single Zr atom on unsupported 1H-phase MoSe2 monolayer with one Mo atom removed, relaxed adsorption geometry / r²SCAN+rVV10 (remark: this method missed its lab check) / distance from the sheet's mid-plane: 2.79 Å
isolated Y atom on free-standing monolayer 1H-MoS2 with one Re-for-Mo substitution, relaxed adsorption geometry / r²SCAN+rVV10 (remark: this method missed its lab check) / distance from the sheet's mid-plane: 2.78 Å
Zr adatom on a free-standing 1H-MoTe2 monolayer with a V_Te2 column vacancy (top and bottom Te of the same column missing), at the energy maximum along the penetration reaction coordinate / r²SCAN+rVV10 / distance from the sheet's mid-plane: 1.42 Å / net Bader charge of Zr: 1.26 e / Hirshfeld moment on Zr: 0.17 μB / spin moment of the whole cell (N↑ − N↓): 0.0 μB / r_min(Zr–Mo): 2.70 Å / r_min(Zr–Te): 2.96 Å
single V atom on freestanding 1H-MoSe2 monolayer with two adjacent Se column vacancies (four Se atoms missing), at the site of strongest binding / r²SCAN+rVV10 / distance from the sheet's mid-plane: 1.55 Å / net Bader charge of V: 0.98 e / Hirshfeld moment on V: 2.16 μB / spin moment of the whole cell (N↑ − N↓): 3 μB / r_min(V–Se): 2.48 Å / r_min(V–Mo): 2.52 Å